Computed values

## Sc2W4Al3C3 (C2/c)
r²SCAN results
average Bader volume of Sc: 10.8 Å³
average Bader volume of W: 18.7 Å³
average Bader volume of Al: 13.7 Å³
average Bader volume of C: 10.7 Å³

## NiZr4(PO4)6 (Pc)
r2SCAN+U results
average Bader volume of Ni: 11.1 Å³
average Bader volume of Zr: 10.2 Å³
average Bader volume of P: 2.8 Å³
average Bader volume of O: 17.0 Å³

## RhZn15 (P-6m2)
r²SCAN results
average Bader volume of Rh: 17.9 Å³
average Bader volume of Zn: 13.6 Å³

## PbFCl-type calcium hydride bromide
r2SCAN+rVV10 results
average Bader volume of Ca: 13.4 Å³
average Bader volume of H: 10.4 Å³
average Bader volume of Br: 34.1 Å³

## TlIn2AcI6 (R3)
r2SCAN+rVV10 results
average Bader volume of Tl: 34.0 Å³
average Bader volume of In: 33.4 Å³
average Bader volume of Ac: 27.5 Å³
average Bader volume of I: 54.1 Å³

## CsPdAlF6 (Pnma)
r²SCAN results
average Bader volume of Cs: 36.3 Å³
average Bader volume of Pd: 14.8 Å³
average Bader volume of Al: 3.0 Å³
average Bader volume of F: 14.1 Å³

## RuZn15 (P-6m2)
r²SCAN results
average Bader volume of Ru: 17.9 Å³
average Bader volume of Zn: 13.6 Å³

## ZrPd7Au4 (P-1)
r²SCAN results
average Bader volume of Zr: 12.3 Å³
average Bader volume of Pd: 15.8 Å³
average Bader volume of Au: 17.6 Å³

## FrKMnCl4 (P2_1/m)
r2SCAN+U+rVV10 results
average Bader volume of Fr: 42.8 Å³
average Bader volume of K: 21.5 Å³
average Bader volume of Mn: 13.4 Å³
average Bader volume of Cl: 34.8 Å³

## Pt2In14Ga3O8F15 (R-3)
r²SCAN results
average Bader volume of Pt: 26.8 Å³
average Bader volume of In: 18.8 Å³
average Bader volume of Ga: 8.0 Å³
average Bader volume of O: 13.6 Å³
average Bader volume of F: 14.5 Å³

## Ca2Ir2ZnIn3 (Cm)
r²SCAN results
average Bader volume of Ca: 14.1 Å³
average Bader volume of Ir: 27.4 Å³
average Bader volume of Zn: 18.2 Å³
average Bader volume of In: 23.7 Å³

## Ba2InBiSb (P21/m)
r2SCAN+rVV10 results
average Bader volume of Ba: 31.4 Å³
average Bader volume of In: 28.9 Å³
average Bader volume of Bi: 49.8 Å³
average Bader volume of Sb: 54.5 Å³

## Rb2MnCrS4 (Fddd)
r2SCAN+rVV10 results
average Bader volume of Rb: 28.2 Å³
average Bader volume of Mn: 13.4 Å³
average Bader volume of Cr: 10.2 Å³
average Bader volume of S: 34.1 Å³

## Mn4Ni15Ga (P4/mmm)
r²SCAN results
average Bader volume of Mn: 10.0 Å³
average Bader volume of Ni: 11.5 Å³
average Bader volume of Ga: 10.9 Å³

## CaScCr2O8 (I-4m2)
r2SCAN+U results
average Bader volume of Ca: 10.7 Å³
average Bader volume of Sc: 8.7 Å³
average Bader volume of Cr: 7.2 Å³
average Bader volume of O: 14.3 Å³

## ZrCl (R-3m)
r2SCAN+rVV10 results
average Bader volume of Zr: 19.8 Å³
average Bader volume of Cl: 25.3 Å³

## C36H29N3O8 (P1)
r2SCAN+rVV10 results
average Bader volume of C: 9.1 Å³
average Bader volume of H: 6.5 Å³
average Bader volume of O: 16.5 Å³
average Bader volume of N: 14.9 Å³

## strontium hexagallate (SrGa12O19) (P6_3mc)
r²SCAN results
average Bader volume of Sr: 16.6 Å³
average Bader volume of Ga: 7.3 Å³
average Bader volume of O: 12.0 Å³

## Ca2Cu3GaAl4 (P-4m2)
r²SCAN results
average Bader volume of Ca: 14.0 Å³
average Bader volume of Cu: 25.4 Å³
average Bader volume of Ga: 25.3 Å³
average Bader volume of Al: 13.1 Å³

## Sr2GaN (Pnma)
r2SCAN+rVV10 results
average Bader volume of Sr: 20.6 Å³
average Bader volume of Ga: 37.5 Å³
average Bader volume of N: 17.9 Å³

## NaUP3O11 (P2_1/c)
r²SCAN results
average Bader volume of Na: 9.3 Å³
average Bader volume of U: 14.5 Å³
average Bader volume of P: 2.9 Å³
average Bader volume of O: 17.0 Å³

## GdFeON (Pca21)
r²SCAN results
average Bader volume of Gd: 15.7 Å³
average Bader volume of Fe: 14.3 Å³
average Bader volume of O: 13.9 Å³
average Bader volume of N: 14.7 Å³

## CoIr (Pnma)
r²SCAN results
average Bader volume of Co: 9.7 Å³
average Bader volume of Ir: 15.6 Å³

## RbSr2F6 (Fmmm)
r²SCAN results
average Bader volume of Rb: 24.8 Å³
average Bader volume of Sr: 16.5 Å³
average Bader volume of F: 16.3 Å³

## Bi2NiTeO8 (Cmmm)
r2SCAN+U results
average Bader volume of Bi: 14.9 Å³
average Bader volume of Ni: 10.3 Å³
average Bader volume of Te: 9.0 Å³
average Bader volume of O: 13.7 Å³

## Y2Co2Zn15 (R-3m)
r²SCAN results
average Bader volume of Y: 16.3 Å³
average Bader volume of Co: 14.2 Å³
average Bader volume of Zn: 15.0 Å³

## La8IrPt2C (P2/m)
r²SCAN results
average Bader volume of La: 31.5 Å³
average Bader volume of Ir: 40.4 Å³
average Bader volume of Pt: 38.4 Å³
average Bader volume of C: 20.2 Å³

## C2H4Li2N2O6S (P2_1/c)
r2SCAN+rVV10 results
average Bader volume of Li: 3.2 Å³
average Bader volume of C: 5.4 Å³
average Bader volume of O: 16.7 Å³
average Bader volume of N: 14.8 Å³
average Bader volume of H: 1.9 Å³
average Bader volume of S: 4.5 Å³

## TaHS (P-3m1)
r2SCAN+rVV10 results
average Bader volume of Ta: 13.7 Å³
average Bader volume of H: 4.5 Å³
average Bader volume of S: 22.3 Å³

## NiAuF (Pmn2_1)
r²SCAN results
average Bader volume of Ni: 10.6 Å³
average Bader volume of Au: 20.9 Å³
average Bader volume of F: 11.8 Å³

## Ce2ZrSe5 (Pnma)
r²SCAN results
average Bader volume of Ce: 20.5 Å³
average Bader volume of Zr: 13.7 Å³
average Bader volume of Se: 28.9 Å³

## CaLaAl2Si2 (P-3m1)
r²SCAN results
average Bader volume of Ca: 14.7 Å³
average Bader volume of La: 24.3 Å³
average Bader volume of Al: 13.3 Å³
average Bader volume of Si: 35.4 Å³